- the reaction Si3H8* → SiH3SiH2* + SiH3* on Si-terminated CoSi2(111) precovered with 1.8 PF3 per nm², 1.12 nm² cell: r²SCAN+rVV10//rev-vdW-DF2 (remark: the same calculation in rev-vdW-DF2 missed its lab check on clean surfaces' barriers) forward activation barrier from the adsorbed reactant 0.81 eV, transition-state energy relative to the gas-phase reactant 0.23 eV, ΔΔE_TS (covered − clean, each vs. gas phase) 0.00 eV
- decomposition of adsorbed cyclo[CH(O)CHCH2CH2CHCH] to adsorbed 1,3-cyclohexadiene and adsorbed O on Ir(100), chd: 1,3-cyclohexadiene: r²SCAN+rVV10//rev-vdW-DF2 (remark: the same calculation in rev-vdW-DF2 missed its lab check) forward activation barrier from the adsorbed reactant 1.03 eV
- surface reaction CH3OH(ads) → CH3O(ads) + H(ads) on Rh(211) precovered with 1.7 ethylcyclopentadienyl groups per nm², A = 1.78 nm²: RPBE//rev-vdW-DF2 forward activation barrier from the adsorbed reactant 0.73 eV, reverse activation energy relative to the separately adsorbed products 1.15 eV
- the reaction AlCpCl* → Al(Cp)* + Cl* on Al-terminated Ni2Al3(10-11): RPBE//rev-vdW-DF2 (remark: the saddle has no imaginary mode on a rigid slab; the saddle is mainly another motion than the bond's breaking; the top lies below the separated reactants or products) forward activation barrier from the adsorbed reactant -0.18 eV